Computed values

a bilayer of H-MoSTe (Te-Mo-S from the bottom) on WSe2 in AbA AcA stacking, sites lettered from the bottom, anions in capitals, strained to a common lattice by LDA (remark: not checked against measurements) → ΔE relative to AbA BaB stacking 81.38 meV per unit cell, vertical distance between the nearest atomic planes of adjacent layers 3.938 angstrom, electrostatic potential step Δφ across the slab (vacuum above minus below) -1365.4 mV
bilayer of WSSe (Se-W-S from the bottom) on WSSe (S-W-Se from the bottom) in AbA AcA stacking, stacking written from the bottom layer up, anion sites capitalized by optB86b-vdW (remark: not checked against measurements; sensitive to the choice of valence shells) → ΔE relative to AbA BaB stacking 69.05 meV per unit cell, vertical distance between the nearest atomic planes of adjacent layers 3.777 angstrom
bilayer of WSSe (S-W-Se from the bottom) on MoSSe (Se-Mo-S from the bottom) midway between AbA BaB and AbA CbC stacking, site letters run upward, cations lowercase and anions uppercase, layers constrained to equal in-plane lattice constants by r2SCAN+rVV10 (remark: not checked against measurements) → ΔE relative to AbA BaB stacking 18.47 meV per unit cell, vertical distance between the nearest atomic planes of adjacent layers 3.210 angstrom, electrostatic potential step Δφ across the slab (vacuum above minus below) 7.5 mV
AbA-CbC-stacked bilayer of Janus MoSSe (S-Mo-Se, bottom to top) on MoSe2, site letters run upward, cations lowercase and anions uppercase, layers constrained to equal in-plane lattice constants by rev-vdW-DF2 (remark: not checked against measurements; sensitive to the choice of valence shells) → ΔE relative to AbA BaB stacking 16.10 meV per unit cell, vertical distance between the nearest atomic planes of adjacent layers 3.127 angstrom
bilayer of WSSe (S-W-Se from the bottom) on MoSe2 in AbA AcA stacking, site letters run upward, cations lowercase and anions uppercase, layers constrained to equal in-plane lattice constants by optB86b-vdW (remark: not checked against measurements; sensitive to the choice of valence shells) → ΔE relative to AbA BaB stacking 70.59 meV per unit cell, vertical distance between the nearest atomic planes of adjacent layers 3.682 angstrom